Calculated properties

Q: What does r2SCAN give for Au2NbTa (Cmm2, #35)?
A: The size of the Nb NMR quadrupolar coupling CQ is 21.4 MHz and the frequency of the uppermost Nb NQR line is 3.57 MHz.

Q: What does r2SCAN give for CuLaSi (P-6m2, #187)?
A: The size of the Cu NMR quadrupolar coupling CQ is 52.3 MHz, the frequency of the uppermost Cu NQR line is 26.1 MHz, the EFG Vzz (Si) is -0.19 ×10²¹ V/m² and the asymmetry parameter of the electric field gradient at Si is 0.00.